First-principles data

Crystal, Case, Theory, Remark, Result
gas-phase reaction Hf(NEtMe)(OMe)3 → Hf(NHMe)(OMe)3 + C2H4, -, r2SCAN-D4//PBE0-D3(BJ), not checked against measurements, ΔH(298 K) of reaction 89.2 kJ mol⁻¹
wurtzite GaN with 12.5% Zn and 4.17% Mo on the cation sublattice, "no applied stress, one SQS realization with cell contents Ga40Zn6Mo2N48, uniformly poled (one domain)", r2SCAN+rVV10, this method missed its lab check, "d33 3.3 pm/V; d31 -1.6 pm/V; d15 -2.9 pm/V; effective thin-film piezoelectric constant d33,f, clamped in plane, along c 2.36 pm/V"